Rh₄La₃SrO₁₂ (space group Pm) by HSE06 => calculated bandgap E_g for a single spin orientation 1.81 eV
Pd₃TiSr₂As₄ (space group P-4m2) by r2SCAN => average volume per atom 20.2 Å^3/atom
SnAg₅Sr₆ (space group Cmmm) by r2SCAN => ħω_p 3.19 eV, root-mean-square Fermi velocity 4.47 ×10⁵ m/s, interconnect figure of merit ρλ 23.7 ×10⁻¹⁶ Ω m², ω_p,min 3.12 eV, largest principal plasma frequency 3.25 eV, ρλ along the most favorable axis 22.4 ×10⁻¹⁶ Ω m²
Al₄LaSr (space group F-43m) by r2SCAN => ε_1 at 633 nm -5.2, imaginary part of the dielectric function at 633 nm 23
In₄Ag₂PtBa (space group R-3m) by r2SCAN => spectral width of the hyperbolic regime 0.00 eV, interband ε_2 averaged over 800–2500 nm 32
AlV₂B₆ (space group P6/mmm) by r2SCAN => ħω_p 3.45 eV, root-mean-square Fermi velocity 3.95 ×10⁵ m/s, interconnect figure of merit ρλ 17.5 ×10⁻¹⁶ Ω m², ω_p,min 3.21 eV, largest principal plasma frequency 3.57 eV, ρλ along the most favorable axis 17.3 ×10⁻¹⁶ Ω m²
calcium metagermanate perovskite (space group Pnma) by r2SCAN => mean Bader effective charge Q_B of Ca 1.60 e, mean Bader effective charge Q_B of Ge 2.56 e, mean Bader effective charge Q_B of O -1.39 e
Co₃Ni₂O₈ (space group P-1) by r2SCAN+U => compression modulus 169 GPa
ZnBiP14 (space group Pnma) by r2SCAN => DOS at E_F with SOC 0.20 per eV per atom
CaCo₂P₂O₈ (space group C2/c) by r2SCAN+U => stiffness coefficient c46 4.5 GPa
SnTlCsO₃ (space group C2/c) by r2SCAN => electron mass 10° off the [10−1] direction 0.69 m₀, electron effective mass at 23° from the normal to the ab plane 0.73 m₀, electron effective mass m_e* along the b direction 0.81 m₀
NO₆Cl (space group C2/c) by r2SCAN+rVV10 => mean N Bader volume 6.3 Å^3, mean Cl Bader volume 5.4 Å^3, mean O Bader volume 14.9 Å^3
RbPuC₂O₆ (space group C2/c) by r2SCAN+U => average volume per atom 14.5 Å^3/atom
Rh₅BaP₃ (space group Cmcm) by r2SCAN => absorption cross section per unit volume of a small sphere in water from 400 to 700 nm 14 μm²/μm³, absorption cross section per unit volume of a small sphere in water from 700 to 1350 nm 4.6 μm²/μm³
Ba5In4Bi5 (space group P4nc) by r2SCAN+rVV10 => average volume per atom 36.4 Å^3/atom
Sn₂Cd₂YbEu (space group P3m1) by r2SCAN => Cd–Sn nearest-neighbor distance 2.90 angstrom, Yb–Cd nearest-neighbor distance 3.19 angstrom, Eu–Cd nearest-neighbor distance 3.25 angstrom